ωB97M-V/SMD//B3LYP-D4 run on first intermediate in the aqueous cleavage of the Si-C bond of SiF3-C6H5 (a cluster model of a low-k film, as made or after a plasma) by OH⁻, 3 further explicit waters, etchant at 1 mol/L, associative path; at this point: adduct finished: bond order (Wiberg) of the Si–C linkage to the departing fragment = 0.71, IAO atomic charge at the Si centre = 1.91 e, IAO charge on the leaving C = -0.44 e, Wiberg bond index of the newly formed Si–O bond = 0.70
ωB97M-V/SMD//B3LYP-D4 run on intermediate in the aqueous cleavage of the Si-C bond of Si(OSiH3)(OH)2-CH3 (a cluster model of a low-k organosilicate) by OH⁻ with N(CH3)4⁺, 3 further explicit waters, etchant at 1 mol/L, its parts already together, associative path; at this point: adduct finished: bond order (Wiberg) of the Si–C linkage to the departing fragment = 0.76, IAO atomic charge at the Si centre = 1.76 e, IAO charge on the leaving C = -0.92 e
ωB97M-V/SMD//B3LYP-D4 run on second transition state in the aqueous cleavage of the Si-C bond of SiF3-CH2Cl (a cluster model of a low-k film, as made or after a plasma) by F⁻, 3 further explicit waters, etchant at 1 mol/L, associative path; at this point: Si-O forms finished: bond order (Wiberg) of the Si–C linkage to the departing fragment = 0.71, IAO atomic charge at the Si centre = 1.94 e, IAO charge on the leaving C = -0.71 e, WBI(Si–O, forming) = 0.06